{"compound": "solid Ga2(C9H14N2)2(Me)2 (C9H14N2 has SMILES CC(C)(C)[N-]Cc1ccc[n-]1)", "system": "molecular crystal, space group C2/c, 4 formula units per primitive cell, hypothetical packing copied from the Al analogue", "method": "rev-vdW-DF2", "ρ_calc [g cm⁻³]": 1.484, "lattice constant along the unique axis [Å]": 15.078}
{"compound": "rhodium silicide", "space_group": "Pnma, No. 62", "system": "randomly distributed C interstitials, 6.0 per 100 lattice sites", "method": "PBEsol", "remark": "the interstitials may not be on their most stable site; a cell changed shape, which a film might not allow", "ρ_calc [g cm⁻³]": 7.73, "ΔV/V0 vs. the defect-free crystal with equal site count (uncertainty ≥ 0.5 percentage points) [%]": 5.2}
{"compound": "La-doped monoclinic Hf0.25Zr0.75O2 (P21/c) with La on 6.25% of cation sites and charge-compensating vacancies on 1.56% of O sites", "system": "stress-free, one quasi-random Zr23Hf7La2O63 cell", "method": "r²SCAN+rVV10", "mass density ρ [g cm⁻³]": 6.804, "effective polar phonon frequency [cm⁻¹]": 333}
{"compound": "molybdenum", "space_group": "Im-3m, No. 229", "system": "randomly distributed substitutional In on Mo sites, 3.0 per 100 lattice sites", "method": "PBEsol", "ρ_calc [g cm⁻³]": 10.4, "ΔV/V0 vs. the defect-free crystal with equal site count (uncertainty ≥ 0.5 percentage points) [%]": 0.8}